Computed values

crystal, case, functional, remark, "initial-state part of the C 1s shift (relative to C bonded to 3 H and N in gaseous Ti(NMe2)4, after adding the adsorbate-free surface's work function) [eV]"
Ru(0001) surface with a 1/4 ML p(2×2) oxygen adlayer in hcp hollow sites, "C atom (in C6H18N3Ti; bonded to 3 H and N; one of 6 alike) of the adsorbed product of the step Ti(NMe2)4 → Ti(NMe2)3* + NMe2*, surface coverage 0.99 nm⁻²", r2SCAN ΔSCF on r2SCAN+rVV10 geometries, not checked against measurements; the product may have lower forms, 1.60